Calculated properties

In4NSb3 [Amm2] / LDA / crystal density: 6.219 g/cc / average nearest-neighbor distance: 2.470 Å / a-axis lattice constant: 4.245 Å / b-axis length: 8.676 Å / unit cell dimension c: 12.16 Å / ⟨d⟩ from the Sb site to its 4 NNs: 2.790 Å
orthorhombic SSeI<sub>4</sub> [No. 65], under 2 GPa pressure / rev-vdW-DF2 / a-axis lattice constant: 10.48 Å / b-axis length: 10.60 Å / unit cell dimension c: 3.744 Å / crystal density: 4.939 g/cc / average nearest-neighbor distance: 2.758 Å / shortest bond length from I to its first coordination sphere: 2.715 Å
monoclinic Ag<sub>5</sub>Ti<sub>2</sub>F<sub>13</sub> [No. 12], ε<sub>biax</sub> = +1.5% in the (001) plane, all other strains zero / PBEsol / theoretical E<sub>gap</sub>: 1.82 eV
AlIn2N3 [P-3m1] / LDA / m<sub>e</sub>*: 0.13 mₑ
trigonal ordered Cd<sub>0.25</sub>Zn<sub>0.75</sub>O [No. 156], uniaxially strained by +4.5% along [0001] / PET-OMAD-S+D3(BJ) (machine-learned potential) / V/N: 12.7 Å3/atom
MgZn5O6 [Cm] / LDA+U / theoretical E<sub>gap</sub>: 1.33 eV
rhombohedral ordered AlTe<sub>0.5</sub>Se<sub>0.5</sub> [No. 160] / PBE+D3(BJ) (remark: doubtful) / ε<sub>s</sub>: 9.5
Sc2AlGa3N6 [P2/m] / r2SCAN / theoretical minimum vertical band gap: 1.923 eV